Formula, System, Method, Remark, Initial-state contribution to the O 1s binding energy shift from the average over O atoms in the defect-free film [eV], Defect-induced initial-state shift in the O 1s binding energy of the same atom [eV]
low-density amorphous InGaZnO4 (4.75 g/cm³), "O atom (bonded to 1 In, 1 Ga and 1 Zn; to 1 In, 2 Ga and 1 Zn without the defect; 3.31 Å from the defect) at interstitial H (charge +1; as a hydroxyl; nearest metals In at 2.6 Å, In at 2.6 Å, Zn at 3.7 Å, Zn at 3.7 Å and Zn at 3.8 Å)", r2SCAN, "not checked against measurements; a learned potential made the glass; without the cell's charged background, about 0.2 eV higher per unit of positive charge; with the core hole its sign may differ", -0.06, -0.71